Task: estimate the r2SCAN+rVV10 result for the reaction O-[C3H9Si]* + MoO2Cl2 → O-MoO2Cl* + [C3H9Si]Cl at a full inhibitor layer of hexamethyldisilazane (bound by SiMe3(NHSiMe3) + H* → SiC3H9* + SiC3H11N; 2.8 per nm²), less one molecule per cell, on amorphous SiO$_{2}$ surface with an OH density of 4.1 nm⁻² (slab cell with a surface area of 1.45 nm²) (remark: one patch of a glass that a learned potential made; the slab has a lower form).
Answer: reacting Si-Cl distance at the transition state 2.52 Å, reacting Mo-O distance at the transition state 2.10 Å, reacting Si-O distance at the transition state 2.15 Å and reacting Mo-Cl distance at the transition state 2.47 Å